crystal  symmetry  theory  result  experimental value
calcium titanium oxide Ca₃Ti₂O₇  Cmc2₁  DFT (r2SCAN)  density 3.81 g/cm³; energy above competing phases 11 meV/atom; cohesive energy 6.36 eV/atom  density = 3.75 g/cm³ (annealed at 1200 C)
tantalum platinum germanide TaPtGe  Pnma  DFT (r2SCAN)  density 15.55 g/cm³; energy above competing phases 93 meV/atom; cohesive energy 6.28 eV/atom; states at Fermi level 0.45 per eV per atom  -
NaLi2PH2  Pmc21  DFT (r2SCAN)  density 1.48 g/cm³; energy above competing phases 39 meV/atom; cohesive energy 2.50 eV/atom  -
Ba-Zn-Sn compound BaZn₂Sn₂  P4/nmm  DFT (r2SCAN)  density 6.56 g/cm³; energy above competing phases -21 meV/atom; cohesive energy 2.77 eV/atom; states at Fermi level 0.25 per eV per atom  density = 6.63 g/cm³ (CaBe2Ge2 type, measured density)
strontium platinum rhodium oxide SrPtRh₂O₆  C2/m  DFT (r2SCAN)  density 6.94 g/cm³; energy above competing phases 26 meV/atom; cohesive energy 4.88 eV/atom  -
Na₄LiMg₂AlF₁₂  P2₁  DFT (r2SCAN)  density 3.10 g/cm³; energy above competing phases 7 meV/atom; cohesive energy 4.64 eV/atom  -
manganese gallium oxide Mn₂Ga₂O₇  Fd3̄m  r²SCAN+U  density 5.77 g/cm³; energy above competing phases 197 meV/atom  -
YHTe  P-6m2  r²SCAN+rVV10  density 6.22 g/cm³; energy above competing phases -107 meV/atom; cohesive energy 4.43 eV/atom  -
ScAgZnAsP  P3m1  DFT-PBE  density 5.67 g/cm³; energy above competing phases 100 meV/atom; cohesive energy 3.41 eV/atom  -
niobium phosphide NbP₃  Pnma  DFT (r2SCAN)  density 4.35 g/cm³; energy above competing phases 198 meV/atom; cohesive energy 4.53 eV/atom; states at Fermi level 0.17 per eV per atom  -
cesium silver gold iodide Cs₃AgAuI₅  Pnma  r²SCAN+rVV10  density 5.10 g/cm³; energy above competing phases 38 meV/atom; cohesive energy 2.78 eV/atom  -
LiSi₂P₃  Imm2  DFT (r2SCAN)  density 2.28 g/cm³  -
K3SbSe4  I-43m  r²SCAN+rVV10  density 3.70 g/cm³; energy above competing phases -29 meV/atom; cohesive energy 3.07 eV/atom  -
Ag3P16I3  Pmn21  DFT (r2SCAN)  density 3.54 g/cm³; cohesive energy 3.10 eV/atom  -
CaInTeI₂  P3̄m1  r²SCAN+rVV10  density 4.65 g/cm³; energy above competing phases 7 meV/atom; cohesive energy 3.33 eV/atom  -
RbGaO2  Pbca  DFT (r2SCAN)  density 4.80 g/cm³; energy above competing phases -84 meV/atom; cohesive energy 4.33 eV/atom  -
Sc-Fe-Pd compound Sc₂FePd  Fm3̄m  DFT (r2SCAN)  density 6.16 g/cm³; cohesive energy 4.59 eV/atom; states at Fermi level 0.587 per eV per atom  -
ordered Na₀.₅Li₀.₅F  R3m  r²SCAN+rVV10  density 2.48 g/cm³; energy above competing phases 131 meV/atom; cohesive energy 4.09 eV/atom  -
Ba₂AsBr  R3̄m  r²SCAN+rVV10  density 4.69 g/cm³; energy above competing phases -45 meV/atom; cohesive energy 4.14 eV/atom  -
LiSrNi2N2  Amm2  r²SCAN+rVV10  density 4.46 g/cm³; energy above competing phases 111 meV/atom; cohesive energy 4.21 eV/atom; states at Fermi level 0.35 per eV per atom  -
cesium zinc niobium telluride CsZnNbTe₄  I4̄  DFT (r2SCAN)  density 4.90 g/cm³; cohesive energy 3.21 eV/atom  -
BiMnO₃ (bismuth manganese trioxide)  R3c  DFT (r2SCAN)  density 8.44 g/cm³; cohesive energy 4.48 eV/atom; states at Fermi level 0.13 per eV per atom  BiMnO3 (perovskite): density = 8.43 g/cm³ (from unit-cell volume)
GeF₂·H₂O  P2₁  r²SCAN+D4  density 3.17 g/cm³; energy above competing phases 18 meV/atom  -
LuOCl  R-3m  DFT (r2SCAN)  density 6.65 g/cm³; energy above competing phases -94 meV/atom; cohesive energy 6.21 eV/atom  -